First-principles data

With PBE+D3(BJ), we obtain for trigonal ordered SnS0.5Se1.5 (P3m1) a D(E) averaged from about 0.2 eV below to about 0.2 eV above EF of 0.409 states/eV per atom.
With AM05, we obtain for orthorhombic HfTaSi (hafnium tantalum silicide) (Pnma) a volume of 17.2 Å^3/atom.